First-principles data

HSE06 predicts that Pd5Ni7 (space group Cmmm) (on the lattice of Co5Ni7) (remark: doubtful: the cell isn't fully relaxed) has an electronic density of states near the Fermi level (within about 0.4 eV) of 0.333 states/eV per atom, a near-E_F spin polarization of -30.37 % and a maximum spin magnetic moment on a single atom of 1.264 μB.